Relaxed structures from a DFT study of a Ga vacancy near the interface of Si3N4 on the polar faces of Al0.25Ga0.75N

They can include metastable forms and reference structures, such as a clean host or a free molecule. Learned potentials proposed many of the starting structures, and made any amorphous part.

A periodic cell (Al20Ga54H21N146Si50, charge +1, net moment 4 μB), relaxed in r2SCAN:
291
Lattice="11.4786 0 0 -0.4415 11.4701 0 -0.3003 -0.2072 23.7841" pbc="T T T"
H 7.245 10.325 0.01
N 10.191 1.2 0.439
N 0.039 6.638 0.532
N 9.17 4.409 0.675
N 6.976 1.982 0.786
N 3.815 2.716 0.826
N 0.742 3.548 0.813
N 6.083 5.028 0.762
N 2.136 8.898 0.772
N 10.541 9.683 0.756
N 4.287 11.08 0.768
N 3.101 5.809 0.942
N 8.296 7.372 0.906
N 5.241 8.044 0.899
N 7.457 10.427 0.993
N 1.613 0.432 1.133
Ga 8.727 2.507 1.231
Al 0.338 1.744 1.325
Ga 10.13 7.859 1.314
Al 9.239 10.972 1.283
Ga 6.528 0.278 1.418
Ga 5.678 3.198 1.392
Ga 2.568 4.104 1.439
Ga 10.943 4.889 1.391
Ga 7.83 5.574 1.436
Al 4.765 6.271 1.442
Ga 1.788 7.053 1.354
Al 0.813 10.12 1.359
Ga 3.393 0.909 1.458
Ga 6.984 8.634 1.53
Ga 3.899 9.327 1.476
N 0.151 1.951 3.167
N 8.772 2.518 3.244
N 0.808 9.833 3.201
N 9.222 10.938 3.21
N 3.731 1.016 3.329
N 10.959 4.868 3.305
N 10.093 7.848 3.277
N 6.532 0.202 3.368
N 5.662 3.332 3.353
N 2.575 4.064 3.393
N 7.826 5.549 3.359
N 4.827 6.329 3.365
N 1.741 7.107 3.355
N 6.949 8.612 3.44
N 3.906 9.31 3.406
Ga 6.984 2.015 3.933
Ga 9.2 4.289 3.946
Al 3.05 5.833 3.921
Ga 10.524 9.663 3.928
Ga 10.06 1.22 3.954
Ga 3.901 2.805 4.015
Ga 0.815 3.56 3.978
Al 6.094 5.065 3.973
Ga -0.035 6.628 3.984
Ga 8.33 7.341 3.971
Al 5.227 8.069 4.011
Al 2.174 8.835 4.004
Ga 7.458 10.424 3.966
Ga 4.373 11.091 4.062
N 3.003 5.842 5.845
N 10.094 1.226 5.892
N 6.987 1.957 5.9
N 3.903 2.763 5.939
N 0.779 3.555 5.919
N 9.255 4.301 5.895
N 6.112 5.047 5.855
N -0.027 6.565 5.933
N 8.338 7.361 5.905
N 5.195 8.13 5.888
N 2.176 8.847 5.894
N 10.539 9.654 5.87
N 7.433 10.454 5.915
N 4.386 11.119 5.995
N 1.712 0.462 6.146
Al 6.566 0.211 6.541
Ga 8.758 2.505 6.517
Ga 5.683 3.269 6.544
Ga 2.572 4.057 6.543
Al 10.98 4.813 6.524
Ga 7.878 5.56 6.5
Ga 4.779 6.32 6.523
Al 1.726 7.088 6.496
Ga 10.112 7.872 6.532
Ga 6.981 8.642 6.509
Al 3.902 9.358 6.542
Ga 3.515 0.979 6.582
Ga 0.356 1.772 6.565
Ga 0.828 10.1 6.557
Ga 9.217 10.914 6.554
N 6.545 0.214 8.438
N 10.995 4.793 8.415
N 7.831 5.554 8.431
N 1.731 7.094 8.381
N 6.949 8.625 8.448
N 3.927 9.326 8.421
N 3.44 1.003 8.54
N 0.415 1.707 8.535
N 8.76 2.502 8.453
N 5.637 3.286 8.495
N 2.614 4.007 8.492
N 4.832 6.314 8.477
N 10.11 7.912 8.47
N 0.849 10.181 8.529
N 9.217 10.913 8.497
Ga 9.203 4.312 9.034
Ga -0.036 6.604 9.032
Ga 8.319 7.359 9.02
Al 5.228 8.087 9.039
Ga 10.084 1.234 9.12
Ga 6.984 1.998 9.102
Al 3.906 2.764 9.119
Ga 0.843 3.524 9.146
Al 6.113 5.034 9.059
Ga 3.026 5.816 9.101
Ga 2.161 8.85 9.127
Ga 7.433 10.405 9.095
Ga 4.322 11.127 9.082
Al 1.722 0.452 9.166
Ga 10.559 9.69 9.203
N 6.132 5 10.948
N 8.347 7.38 10.925
N 5.214 8.085 10.921
N 3.907 2.764 11.011
N 9.197 4.311 10.953
N 2.968 5.84 11.042
N -0.014 6.641 10.951
N 4.267 11.047 11.014
N 1.689 0.451 11.088
N 10.07 1.294 11.058
N 7.042 1.98 11.067
N 0.82 3.494 11.137
N 2.183 8.803 11.085
N 7.434 10.41 11.05
N 10.56 9.753 11.213
Ga 10.968 4.866 11.534
Ga 6.469 0.167 11.599
Al 8.789 2.579 11.585
Ga 5.674 3.229 11.642
Ga 7.863 5.619 11.588
Ga 4.787 6.27 11.564
Ga 10.101 7.898 11.609
Ga 6.986 8.594 11.57
Al 3.932 9.265 11.617
Ga 3.475 0.966 11.719
Al 0.355 1.703 11.658
Al 1.671 7.068 11.683
Ga 2.607 4.056 11.792
Ga 9.132 11.024 11.77
Ga 0.947 10.116 11.874
H 0.233 1.498 13.233
H 3.7 1.117 13.293
N 6.095 0.011 13.427
N 8.942 2.944 13.389
N 10.793 5.199 13.456
N 8.074 5.77 13.501
N 5.009 6.108 13.458
N 9.992 7.817 13.499
N 6.979 8.282 13.454
N 1.394 7.149 13.551
N 4.058 8.692 13.56
N 5.579 3.14 13.733
N 2.955 4.277 13.662
N 9.024 -0.007 13.804
N 1.575 9.83 13.813
H 6.551 3.393 13.95
H -0.017 4.533 13.876
Si 9.147 4.564 13.94
Si 8.395 7.415 14.009
Si 5.489 7.618 14.047
H 4.261 9.626 13.957
Si -0.214 6.839 14.12
Si 4.558 4.655 14.218
H 0.445 2.648 14.296
Si 2.382 8.341 14.318
H 9.323 10.969 14.358
Si 5.612 1.344 14.458
Si 6.959 11.18 14.489
Si 8.84 1.72 14.569
N 0.551 3.388 15.004
Si 2.172 3.897 15.123
Si 0.895 10.604 15.106
N 7.264 1.382 15.153
N 1.525 0.805 15.376
N 10.668 10.647 15.527
N 9.2 4.318 15.607
N 3.37 2.738 15.712
N 8.462 7.855 15.715
N 4.659 0.465 15.773
N 10.095 1.834 15.77
N 5.686 7.652 15.758
N 6.587 10.174 15.791
N 4.71 4.836 15.95
N -0.385 6.789 15.87
Si 10.616 3.455 16.029
N 2.805 8.044 16.008
Si -0.101 0.806 16.133
Si 3.022 1.177 16.143
H 9.04 5.111 16.214
N 1.949 5.252 16.248
Si 7.033 8.585 16.296
Si 9.802 7.581 16.748
N 1.28 10.021 16.747
Si 4.539 3.345 16.843
Si 4.369 7.927 16.75
Si 5.265 10.862 16.778
H 6.426 2.068 16.932
Si 0.498 5.749 17.005
Si 3.441 5.393 17.055
Si -0.371 10.194 17.146
Si 2.506 9.165 17.448
N 4.241 9.575 17.389
N 11.073 4.206 17.471
N 5.697 2.367 17.588
H 6.802 6.044 17.695
N 2.591 1.349 17.793
N 10.296 8.913 17.792
N -0.149 0.311 17.859
N 9.393 6.43 17.941
N 6.85 0.118 18.034
N 4.051 6.701 17.955
N 7.079 8.762 18.01
N 3.491 4.004 18.059
H 2.022 0.616 18.188
N 0.601 6.743 18.443
H 8.746 2.137 18.475
Si 7.922 5.99 18.648
Si 7.366 10.355 18.733
Si 2.665 2.731 18.792
Si 10.054 3.884 18.905
Si 5.918 1.274 19.01
N 9.631 2.202 18.974
N 8.348 4.426 19.198
Si 10.562 6.508 19.222
N 2.103 8.847 19.187
Si 10.349 0.679 19.262
N 8.971 10.665 19.358
Si 10.105 9.292 19.492
Si 6.494 8.121 19.571
Si 4.267 6.277 19.674
N 4.974 -0.062 19.814
N 1.291 3.025 19.83
Si 1.601 7.267 19.789
N 10.922 4.975 19.933
N 3.793 2.306 19.992
N 5.418 4.904 20.025
N 2.558 5.858 20.128
N 7.493 6.861 20.105
N 4.887 7.922 20.129
N 6.39 2.475 20.237
N 9.898 7.768 20.171
N 6.63 9.751 20.172
Si 7.101 4.045 20.291
N 2.131 0.314 20.364
Si 1.71 10.059 20.427
Si 1.121 4.658 20.457
N -0.035 9.885 20.453
Si 3.764 0.741 20.646
Si 4.885 3.37 20.61
Si 4.776 9.732 20.652
Si 1.112 1.589 20.898
N 10.972 0.933 20.987
H -0.397 10.701 20.96
Si 8.691 7.376 21.318
N 0.704 7.372 21.416
H 0.16 8.234 21.372
N 3.129 9.873 21.53
Si 7.255 10.094 21.765
N 8.349 0.29 21.994
N 7.337 4.324 22.035
N 0.778 4.83 22.174
N 9.543 6.032 22.217
N 8.209 8.753 22.176
H 7.537 0.842 22.292
N 4.053 0.937 22.332
Si 9.787 1.265 22.339
N 4.495 3.648 22.269
N 5.526 10.145 22.264
N 1.635 2.259 22.415
N 10.093 3.042 22.363
H 5.457 6.147 22.394
Si -0.165 6.244 22.489
Si 8.947 4.412 22.68
Si 5.754 4.756 22.789
Si 4.043 10.823 22.798
Si 3.414 2.413 22.888
Si 0.351 3.357 22.875
H 1.944 8.633 23.538
H 10.121 9.424 23.52
H 7.937 7.323 23.679
H 4.973 7.892 23.662

A periodic cell (Al20Ga54H21N146Si50, charge -2, net moment 1 μB), relaxed in r2SCAN:
291
Lattice="11.4786 0 0 -0.4415 11.4701 0 -0.3003 -0.2072 23.7841" pbc="T T T"
H 7.274 10.372 0.031
N 10.152 1.232 0.438
N 0.03 6.637 0.537
N 9.159 4.417 0.683
N 6.959 1.983 0.808
N 0.722 3.566 0.831
N 6.081 5.021 0.781
N 2.127 8.882 0.797
N 10.531 9.647 0.759
N 4.407 10.972 0.778
N 3.824 2.808 0.893
N 8.287 7.369 0.922
N 5.245 8.013 0.936
N 3.082 5.829 0.975
N 7.495 10.44 1.015
N 1.501 0.415 1.228
Ga 8.697 2.505 1.245
Al 0.34 1.747 1.332
Ga 10.118 7.855 1.33
Al 0.818 10.138 1.34
Al 9.278 10.983 1.301
Ga 6.473 0.268 1.419
Ga 5.616 3.159 1.412
Ga 10.935 4.89 1.406
Ga 7.809 5.573 1.445
Ga 1.783 7.064 1.384
Ga 2.586 4.094 1.458
Al 4.754 6.261 1.458
Ga 6.973 8.656 1.529
Ga 3.892 9.354 1.494
Ga 1.71 0.468 3.188
N 9.243 10.954 3.227
N 0.292 1.856 3.25
N 8.772 2.526 3.262
N 10.948 4.877 3.319
N 10.09 7.856 3.292
N 0.854 9.997 3.272
N 6.527 0.21 3.385
N 5.657 3.332 3.384
N 2.559 4.086 3.425
N 7.818 5.557 3.374
N 4.823 6.33 3.389
N 1.729 7.117 3.386
N 6.948 8.626 3.45
N 3.893 9.312 3.433
N 3.478 0.971 3.629
Ga 10.105 1.259 3.942
Ga 6.984 2.018 3.926
Ga 9.196 4.294 3.947
Al 3.035 5.843 3.922
Ga 10.568 9.671 3.918
Ga 3.889 2.803 3.987
Ga 0.797 3.544 3.977
Al 6.085 5.062 3.979
Ga -0.041 6.631 3.99
Ga 8.327 7.355 3.968
Al 5.216 8.083 4.007
Al 2.134 8.864 3.997
Ga 7.467 10.449 3.952
Ga 4.356 11.119 4.032
N 1.714 0.476 5.936
N 10.101 1.241 5.901
N 6.993 1.967 5.913
N 0.775 3.566 5.938
N 9.254 4.311 5.908
N 6.114 5.056 5.872
N 3.001 5.86 5.862
N 8.34 7.371 5.915
N 5.199 8.137 5.898
N 2.17 8.857 5.906
N 10.544 9.662 5.878
N 7.435 10.465 5.92
N 3.904 2.778 5.95
N -0.032 6.571 5.951
N 4.388 11.128 6.002
Al 6.556 0.22 6.524
Ga 3.44 0.969 6.532
Ga 0.421 1.728 6.519
Ga 8.768 2.506 6.507
Ga 5.674 3.268 6.531
Ga 2.569 4.064 6.521
Al 10.983 4.814 6.523
Ga 7.879 5.57 6.493
Ga 4.776 6.33 6.513
Al 1.721 7.111 6.489
Ga 10.12 7.893 6.523
Ga 6.983 8.656 6.494
Al 3.896 9.374 6.519
Ga 0.851 10.193 6.508
Ga 9.225 10.928 6.53
N 6.548 0.221 8.439
N 10.992 4.803 8.426
N 7.831 5.564 8.438
N 1.729 7.102 8.387
N 6.95 8.633 8.449
N 3.927 9.334 8.418
N 3.442 1.014 8.538
N 0.418 1.715 8.537
N 8.761 2.511 8.46
N 5.64 3.294 8.501
N 2.615 4.017 8.494
N 4.832 6.323 8.483
N 10.108 7.92 8.475
N 0.851 10.193 8.528
N 9.219 10.922 8.494
Ga 9.202 4.319 9.025
Al 6.112 5.041 9.046
Ga -0.037 6.614 9.021
Ga 8.32 7.369 9.009
Al 5.226 8.098 9.024
Al 1.728 0.464 9.139
Ga 10.098 1.245 9.098
Ga 6.986 2.004 9.086
Al 3.905 2.762 9.095
Ga 0.844 3.522 9.121
Ga 3.024 5.822 9.086
Ga 2.154 8.869 9.102
Ga 7.437 10.415 9.075
Ga 4.314 11.145 9.052
Ga 10.571 9.703 9.177
N 6.133 5.008 10.945
N 8.347 7.386 10.924
N 5.215 8.091 10.917
N 3.907 2.775 11.005
N 9.196 4.317 10.954
N 2.967 5.849 11.04
N -0.015 6.649 10.951
N 7.436 10.414 11.045
N 4.269 11.051 11.004
N 1.696 0.461 11.091
N 10.071 1.3 11.053
N 7.042 1.984 11.066
N 0.821 3.503 11.134
N 2.184 8.81 11.082
N 10.562 9.76 11.212
Ga 10.97 4.872 11.52
Ga 6.469 0.168 11.585
Al 0.358 1.712 11.64
Al 8.789 2.581 11.574
Ga 5.674 3.235 11.626
Ga 7.865 5.625 11.578
Ga 4.785 6.277 11.552
Ga 10.102 7.908 11.599
Ga 6.987 8.601 11.559
Al 3.931 9.272 11.6
Ga 3.485 0.974 11.695
Al 1.671 7.077 11.673
Ga 9.136 11.03 11.746
Ga 2.605 4.063 11.777
Ga 0.949 10.126 11.856
H 0.233 1.517 13.221
H 3.766 1.137 13.284
N 6.091 -0.003 13.417
N 8.941 2.945 13.384
N 6.978 8.28 13.449
N 10.792 5.202 13.451
N 8.074 5.77 13.498
N 5.004 6.11 13.453
N 1.392 7.151 13.547
N 9.99 7.817 13.495
N 4.056 8.692 13.555
N 5.572 3.145 13.724
N 2.948 4.276 13.656
N 9.017 -0.003 13.803
N 1.574 9.83 13.816
H 6.543 3.391 13.947
H -0.018 4.534 13.868
Si 9.147 4.565 13.932
H 4.26 9.627 13.949
Si 8.394 7.415 14.005
Si 5.486 7.618 14.041
Si -0.216 6.84 14.115
Si 4.55 4.655 14.209
H 0.439 2.648 14.286
Si 2.381 8.343 14.316
Si 5.584 1.334 14.434
H 9.316 10.972 14.352
Si 6.951 11.184 14.484
Si 8.831 1.719 14.561
N 0.546 3.385 14.998
N 7.249 1.386 15.133
Si 2.168 3.894 15.117
Si 0.89 10.598 15.109
N 1.517 0.801 15.37
N 10.665 10.642 15.532
N 9.2 4.318 15.6
N 3.361 2.731 15.702
N 8.46 7.853 15.713
N 4.648 0.455 15.765
N 10.091 1.831 15.761
N 5.683 7.653 15.752
N 6.584 10.177 15.787
N 4.7 4.83 15.941
N -0.388 6.786 15.867
Si 10.612 3.451 16.026
N 2.8 8.038 16.004
Si -0.108 0.802 16.136
Si 3.014 1.171 16.141
H 9.043 5.109 16.21
N 1.945 5.248 16.243
Si 7.03 8.587 16.294
Si 4.364 7.92 16.749
N 1.279 10.016 16.748
Si 4.532 3.338 16.834
Si 9.801 7.578 16.752
Si 5.263 10.864 16.785
H 6.427 2.067 16.939
Si 0.496 5.745 17.005
Si 3.436 5.384 17.058
Si -0.371 10.196 17.155
N 4.236 9.569 17.378
N 11.073 4.199 17.465
Si 2.503 9.158 17.456
N 5.688 2.366 17.578
H 6.817 6.032 17.688
N 2.581 1.343 17.785
N 10.294 8.911 17.79
N -0.149 0.315 17.858
N 9.399 6.422 17.941
N 6.823 0.121 18.038
N 3.483 3.991 18.049
N 4.051 6.691 17.95
N 7.076 8.764 18.001
H 2.046 0.599 18.206
N 0.606 6.743 18.435
H 8.689 2.144 18.626
Si 7.927 5.982 18.653
Si 7.357 10.362 18.733
Si 2.691 2.709 18.807
Si 10.056 3.881 18.909
Si 5.858 1.282 19.03
N 9.644 2.202 18.967
N 8.354 4.423 19.206
Si 10.572 6.501 19.228
N 2.101 8.842 19.186
Si 10.358 0.681 19.282
N 8.972 10.67 19.344
Si 10.102 9.292 19.497
Si 6.497 8.121 19.572
Si 4.279 6.262 19.682
N 4.961 -0.094 19.816
Si 1.604 7.262 19.796
N 3.886 2.243 19.926
N 1.342 3.017 19.857
N 10.943 4.965 19.923
N 5.415 4.878 20.015
N 2.564 5.854 20.124
N 7.496 6.856 20.095
N 4.891 7.908 20.12
N 6.42 2.464 20.239
N 9.897 7.763 20.163
N 6.645 9.741 20.163
Si 7.103 4.04 20.309
N 2.139 0.315 20.379
N -0.032 9.886 20.442
Si 1.723 10.057 20.448
Si 1.138 4.646 20.479
Si 4.898 3.341 20.643
Si 3.778 0.711 20.696
Si 4.77 9.732 20.672
Si 1.123 1.582 20.943
N 10.977 0.93 20.994
H -0.393 10.701 20.957
Si 8.694 7.368 21.323
N 0.7 7.36 21.405
H 0.161 8.225 21.368
N 3.131 9.863 21.537
Si 7.246 10.089 21.77
N 8.351 0.284 21.985
N 7.333 4.327 22.042
N 0.777 4.826 22.18
N 9.545 6.026 22.207
N 8.213 8.748 22.159
N 5.531 10.144 22.232
H 7.545 0.818 22.332
N 4.49 3.601 22.276
N 4.072 0.918 22.36
Si 9.777 1.271 22.375
N 1.633 2.253 22.441
N 10.092 3.049 22.357
H 5.428 6.103 22.392
Si -0.164 6.236 22.511
Si 8.942 4.405 22.696
Si 5.728 4.72 22.823
Si 0.361 3.351 22.903
Si 4.06 10.808 22.884
Si 3.412 2.345 23.031
H 10.101 9.385 23.527
H 1.949 8.622 23.567
H 7.928 7.311 23.695
H 4.957 7.88 23.7

A periodic cell (Al20Ga54H21N146Si50, charge -3), relaxed in r2SCAN:
291
Lattice="11.4786 0 0 -0.4415 11.4701 0 -0.3003 -0.2072 23.7841" pbc="T T T"
H 7.28 10.376 0.033
N 10.144 1.234 0.435
N 0.034 6.636 0.537
N 9.161 4.418 0.682
N 6.957 1.981 0.802
N 0.724 3.565 0.826
N 6.084 5.022 0.779
N 2.13 8.883 0.794
N 10.526 9.641 0.757
N 4.416 10.965 0.769
N 3.827 2.825 0.876
N 8.29 7.368 0.927
N 5.249 8.014 0.94
N 3.085 5.833 0.969
N 7.5 10.442 1.016
N 1.493 0.412 1.175
Al 0.341 1.739 1.329
Ga 8.692 2.502 1.254
Ga 10.122 7.855 1.34
Al 0.815 10.143 1.333
Al 9.283 10.982 1.308
Ga 6.47 0.269 1.433
Ga 5.611 3.152 1.425
Ga 10.94 4.886 1.411
Ga 1.79 7.069 1.392
Ga 2.591 4.096 1.467
Ga 7.81 5.573 1.451
Al 4.755 6.263 1.463
Ga 6.975 8.659 1.536
Ga 3.891 9.36 1.504
Ga 1.832 0.499 3.113
N 0.318 1.849 3.238
N 9.256 10.955 3.23
N 8.784 2.524 3.265
N 10.957 4.877 3.323
N 10.101 7.862 3.298
N 0.873 10.01 3.255
N 6.547 0.208 3.391
N 5.672 3.338 3.385
N 2.569 4.088 3.427
N 7.826 5.56 3.378
N 4.83 6.332 3.393
N 1.737 7.12 3.392
N 3.902 9.312 3.436
N 6.957 8.628 3.455
N 3.497 0.971 3.734
Ga 10.136 1.26 3.94
Ga 6.988 2.017 3.93
Ga 9.203 4.293 3.948
Al 3.042 5.84 3.93
Ga 10.599 9.689 3.917
Ga 3.89 2.756 3.977
Ga 0.814 3.531 3.977
Al 6.09 5.06 3.983
Ga -0.032 6.633 3.992
Ga 8.337 7.359 3.97
Al 5.22 8.09 4.01
Al 2.142 8.879 3.997
Ga 7.477 10.454 3.958
Ga 4.337 11.154 4.021
N 10.096 1.248 5.903
N 6.993 1.97 5.92
N 0.776 3.568 5.944
N 9.257 4.314 5.912
N 6.122 5.061 5.877
N 3.003 5.868 5.868
N 8.344 7.372 5.919
N 5.205 8.133 5.903
N 2.171 8.861 5.911
N 10.545 9.657 5.881
N 7.446 10.465 5.928
N 3.912 2.816 5.967
N -0.028 6.573 5.956
N 4.414 11.108 6.022
N 1.661 0.463 6.05
Ga 3.431 0.967 6.382
Al 6.558 0.217 6.527
Ga 0.408 1.735 6.546
Ga 8.765 2.507 6.506
Ga 5.673 3.271 6.535
Ga 2.574 4.067 6.524
Al 10.988 4.815 6.523
Ga 7.883 5.572 6.493
Ga 4.78 6.33 6.512
Al 1.726 7.117 6.49
Ga 10.121 7.894 6.522
Ga 6.985 8.66 6.492
Al 3.902 9.378 6.521
Ga 0.845 10.185 6.535
Ga 9.235 10.931 6.528
N 6.56 0.225 8.447
N 10.992 4.811 8.43
N 7.835 5.567 8.442
N 1.73 7.104 8.392
N 3.928 9.329 8.426
N 3.449 1.02 8.52
N 8.763 2.516 8.465
N 5.648 3.3 8.511
N 2.612 4.025 8.504
N 4.835 6.326 8.488
N 10.108 7.923 8.48
N 6.953 8.634 8.452
N 9.226 10.926 8.499
N 0.407 1.733 8.572
N 0.85 10.178 8.561
Ga 9.204 4.322 9.024
Al 6.115 5.044 9.045
Ga -0.035 6.619 9.021
Ga 8.322 7.372 9.008
Al 5.229 8.102 9.023
Ga 4.307 11.159 9.018
Al 1.74 0.472 9.098
Ga 10.096 1.25 9.107
Ga 6.988 2.008 9.085
Al 3.905 2.756 9.071
Ga 0.844 3.532 9.129
Ga 3.026 5.824 9.085
Ga 2.159 8.867 9.11
Ga 7.443 10.418 9.07
Ga 10.572 9.704 9.185
N 6.137 5.017 10.946
N 8.352 7.39 10.927
N 5.22 8.095 10.92
N 3.911 2.784 11.001
N 9.198 4.32 10.958
N 2.97 5.855 11.044
N -0.013 6.655 10.955
N 7.444 10.412 11.043
N 4.274 11.053 10.993
N 1.709 0.469 11.096
N 10.07 1.302 11.065
N 7.045 1.985 11.072
N 0.821 3.513 11.145
N 2.189 8.811 11.093
N 10.564 9.766 11.224
Ga 10.971 4.877 11.521
Ga 4.788 6.282 11.549
Ga 6.474 0.164 11.571
Al 0.363 1.716 11.633
Al 8.789 2.584 11.577
Ga 5.679 3.244 11.62
Ga 7.868 5.629 11.576
Ga 10.105 7.914 11.601
Ga 6.99 8.604 11.559
Al 3.936 9.278 11.597
Ga 3.503 0.982 11.654
Al 1.674 7.081 11.675
Ga 2.606 4.068 11.772
Ga 0.955 10.134 11.847
Ga 9.137 11.033 11.751
H 0.236 1.526 13.217
H 3.903 1.177 13.291
N 6.086 -0.041 13.4
N 8.937 2.95 13.387
N 6.978 8.28 13.45
N 10.79 5.206 13.455
N 8.073 5.774 13.499
N 5 6.113 13.452
N 9.991 7.82 13.498
N 1.391 7.154 13.551
N 4.057 8.694 13.557
N 5.568 3.157 13.708
N 2.944 4.276 13.654
N 9.007 0 13.807
N 1.578 9.835 13.819
H -0.02 4.537 13.868
Si 9.145 4.568 13.932
H 4.265 9.629 13.945
H 6.537 3.386 13.95
Si 8.393 7.417 14.005
Si 5.485 7.62 14.039
Si -0.216 6.843 14.116
Si 4.55 4.654 14.2
H 0.431 2.649 14.28
Si 2.383 8.347 14.314
Si 5.517 1.309 14.375
H 9.306 10.976 14.355
Si 6.937 11.188 14.479
Si 8.806 1.721 14.559
N 0.54 3.381 14.997
N 7.213 1.386 15.102
Si 2.164 3.891 15.113
Si 0.886 10.598 15.108
N 1.506 0.801 15.367
N 10.66 10.638 15.533
N 9.196 4.322 15.602
N 3.355 2.724 15.695
N 8.46 7.855 15.713
N 4.627 0.436 15.753
N 10.074 1.831 15.76
N 5.682 7.651 15.751
N 6.578 10.177 15.784
N 4.698 4.825 15.934
N -0.388 6.788 15.868
Si 10.605 3.448 16.023
N 2.798 8.039 16.004
Si -0.12 0.802 16.131
Si 3.005 1.165 16.139
H 9.047 5.116 16.21
N 1.943 5.245 16.241
Si 7.028 8.589 16.29
Si 4.363 7.919 16.747
N 1.279 10.02 16.75
Si 4.528 3.331 16.823
Si 9.801 7.581 16.752
Si 5.256 10.863 16.777
H 6.408 2.046 16.91
Si 0.495 5.744 17.004
Si 3.437 5.38 17.052
Si -0.372 10.199 17.156
N 4.236 9.566 17.379
N 11.07 4.198 17.462
Si 2.502 9.158 17.454
N 5.681 2.353 17.562
H 6.82 6.032 17.683
N 2.575 1.342 17.782
N 10.296 8.912 17.791
N -0.154 0.318 17.855
N 9.4 6.424 17.939
N 4.051 6.687 17.945
N 6.823 0.12 18.029
N 3.483 3.986 18.041
N 7.078 8.763 17.996
H 2.04 0.599 18.206
N 0.607 6.742 18.433
H 8.684 2.146 18.633
Si 7.928 5.983 18.651
Si 7.356 10.362 18.728
Si 2.69 2.708 18.803
Si 10.056 3.881 18.906
Si 5.859 1.282 19.02
N 9.642 2.203 18.965
N 8.355 4.424 19.202
Si 10.573 6.502 19.227
N 2.099 8.841 19.183
Si 10.357 0.683 19.284
N 8.972 10.671 19.341
Si 10.101 9.293 19.497
Si 6.498 8.122 19.569
Si 4.281 6.261 19.677
N 4.96 -0.091 19.806
N 1.339 3.018 19.848
Si 1.605 7.261 19.795
N 3.885 2.244 19.92
N 10.943 4.965 19.919
N 5.418 4.879 20
N 2.566 5.854 20.119
N 7.498 6.857 20.092
N 4.892 7.908 20.113
N 6.421 2.466 20.224
N 9.898 7.763 20.161
N 6.646 9.742 20.157
Si 7.106 4.041 20.307
N 2.139 0.316 20.373
N -0.031 9.888 20.439
Si 1.724 10.058 20.445
Si 1.137 4.644 20.478
Si 4.9 3.344 20.632
Si 3.779 0.713 20.693
Si 4.771 9.736 20.666
Si 1.123 1.583 20.94
N 10.977 0.931 20.991
H -0.391 10.703 20.955
Si 8.696 7.367 21.323
N 0.701 7.359 21.401
H 0.165 8.225 21.367
N 3.133 9.866 21.527
Si 7.246 10.092 21.767
N 8.351 0.286 21.981
N 7.337 4.324 22.037
N 8.212 8.75 22.15
N 0.776 4.828 22.176
N 9.547 6.026 22.204
N 5.532 10.148 22.221
N 4.496 3.604 22.262
H 7.549 0.811 22.354
N 4.076 0.921 22.353
Si 9.775 1.272 22.384
N 1.639 2.262 22.428
N 10.095 3.05 22.352
H 5.436 6.098 22.384
Si -0.161 6.238 22.518
Si 8.945 4.404 22.699
Si 5.731 4.717 22.825
Si 0.366 3.351 22.903
Si 4.065 10.812 22.884
Si 3.416 2.352 23.025
H 10.093 9.38 23.525
H 1.958 8.618 23.565
H 7.932 7.309 23.701
H 4.96 7.882 23.705
